Simulation summary

NbNiSi (I4/mmm), lattice parameters set to ZrNiSi values by TM => density of states within about 0.2 eV of the Fermi level 0.784 states/eV per atom
WC-type ZrSe (P-6m2) by LDA+SOC => density of states within about 0.2 eV of the Fermi level 0.122 states/eV per atom
Hf2RhAu (P4/mmm) by WC => density of states within about 0.2 eV of the Fermi level 0.838 states/eV per atom, mean Fermi velocity 4.535 10⁵ m/s
Ti2InZn (P4/mmm) by HSE06 => density of states within about 0.2 eV of the Fermi level 0.818 states/eV per atom, mean Fermi velocity 3.031 10⁵ m/s
MoWGe2Si2 (Cmmm) by r2SCAN => density of states within about 0.2 eV of the Fermi level 0.097 states/eV per atom, Drude plasma energy (mean over directions) 2.388 eV, resistivity times mean free path, ρλ (mean over directions) 58.12 10⁻¹⁶ Ω m²
CaPtAl (P4/nmm) by r²SCAN+SOC => density of states within about 0.2 eV of the Fermi level 0.492 states/eV per atom
BaGa2 (I41/amd) by r²SCAN-L => density of states within about 0.2 eV of the Fermi level 1.022 states/eV per atom
NbCu2 (P6/mmm) by r²SCAN+rVV10 => density of states within about 0.2 eV of the Fermi level 0.302 states/eV per atom, mean Fermi velocity 5.322 10⁵ m/s
CaCuSi3 (I4mm), lattice parameters set to CaPtSi3 values by r²SCAN+SOC => density of states within about 0.2 eV of the Fermi level 0.193 states/eV per atom
IrO2 (P42/mnm), -2% [100] uniaxial strain by PBEsol => density of states within about 0.2 eV of the Fermi level 0.474 states/eV per atom, energy relative to the unstrained cell 1.239 meV/atom, uniaxial stress, positive in tension -1.874 GPa
Co7Al (Fm-3m) by r2SCAN => density of states within about 0.2 eV of the Fermi level 0.669 states/eV per atom, spin polarisation near the Fermi level -63.52 %, largest spin moment on one atom 1.913 μB
B2 RhGa (Pm-3m) by PBEsol => density of states within about 0.2 eV of the Fermi level 0.411 states/eV per atom, mean Fermi velocity 4.565 10⁵ m/s
Ba2AgCuAs2 (P-6m2) by LDA => density of states within about 0.2 eV of the Fermi level 0.070 states/eV per atom
V2Sn (I4/mmm), +2% biaxial strain in (100), no Poisson relaxation by r2SCAN => density of states within about 0.2 eV of the Fermi level 0.640 states/eV per atom, mean Fermi velocity 3.345 10⁵ m/s, energy relative to the unstrained cell 13.05 meV/atom, mean in-plane stress, positive in tension 6.359 GPa
SbTe2 (C2/m), on the lattice of AsTe2 by PBEsol+D3 => density of states within about 0.2 eV of the Fermi level 0.449 states/eV per atom
TiAl3 (Pm-3m), on the lattice of TiRu3 by HSE06 => density of states within about 0.2 eV of the Fermi level 0.437 states/eV per atom, mean Fermi velocity 6.181 10⁵ m/s